Task: estimate the HSE06 hybrid DFT result for O interstitial near the amorphous Al2O3/amorphous SiO2 interface (layer: amorphous SiO2, distance from interface 2: 0.1 Å, bonded atoms: 1 Al + 1 O (charge +1), 3 Al (charge -2)) (remark: one site in one model; this method missed its lab check).
Answer: Fermi level above the amorphous Al2O3 VBM at which charge states 0 and -2 have equal formation energy 1.58 eV, CTL (0/-2) depth below the a-Al2O3 CBM 3.85 eV, Fermi level above the amorphous SiO2 VBM at which charge states 0 and -2 have equal formation energy 2.07 eV and CTL (0/-2) depth below the a-SiO2 CBM 5.41 eV